First-principles data

SCAN gives intermetallic RuCo$_{2}$Cu in No. 44 a net magnetization of 1.04 μB/atom.